DFT results

At the LAK level, tetragonal GaNi6Mn (P4/mmm) (-2.4% uniaxial deformation along [001], cell otherwise fixed) (remark: doubtful) shows an energy relative to the unstrained cell of 4.144 meV/atom and a uniaxial stress, positive in tension of -5.321 GPa.
According to MACE-MPA-0 (machine-learned potential), GeSi12C (R3m) (+1% biaxial strain in the (0001) plane) has an energy relative to the unstrained cell of 2.244 meV/atom and a mean in-plane stress, positive in tension of 1.847 GPa.
At the PBEsol level, Na2ZrSeO6 (R-3) (-2% biaxial strain in the (0001) plane) shows an energy relative to the unstrained cell of 9.005 meV/atom and a mean in-plane stress, positive in tension of -6.312 GPa.
At the PET-OMat-S (machine-learned potential) level, triclinic BaSi7P10 (P1) ((001) biaxial strain, ε = -0.8%) shows an energy relative to the unstrained cell of 1.097 meV/atom and a mean in-plane stress, positive in tension of -1.067 GPa.